DFT results

formula; symmetry; functional; result
hexagonal strontium silver silicide (SrAgSi); P-6m2; r2SCAN; "ωp 4.68 eV; Fermi-surface rms average of vF 6.05 ×10⁵ m/s; ρ·λ 15.2 ×10⁻¹⁶ Ω m²; minimum unscreened plasma frequency 3.27 eV; largest intraband plasma frequency 5.24 eV; resistivity × MFP along the best axis 13.7 ×10⁻¹⁶ Ω m²"
monoclinic La6CO5; C2/m; r2SCAN; "average Bader volume per La atom 20.9 Å³; average Bader volume per C atom 18.2 Å³; average Bader volume per O atom 13.8 Å³"
orthorhombic Zr7Ni10; Cmce; r2SCAN; D(EF) 0.70 per eV per atom
C6H7CdI2NO; P-1; r2SCAN+rVV10; "E_above_hull 239 meV/atom; cohesive energy (E_coh) 4.33 eV/atom; volumetric mass density 2.97 g/cm3; formation energy with SOC -0.193 eV/atom"